YZnGa2Al4 in P4/mmm by r²SCAN -> density of states within about 0.2 eV of the Fermi level 0.443 states/eV per atom
orthorhombic Zr2Al3 in Fdd2 by r²SCAN -> density of states within about 0.2 eV of the Fermi level 0.524 states/eV per atom